* Ti2GeSi in P21/m: r2SCAN meta-GGA volume 15.3 Å³/atom
* DyCd2 in P6/mmm: r2SCAN meta-GGA volume 24.0 Å³/atom
* Hg3TeSe2 in Cc: HSE06+D3 volume 29.8 Å³/atom
* Mn3Al9Sn in P6_3/mmc: r2SCAN meta-GGA volume 15.6 Å³/atom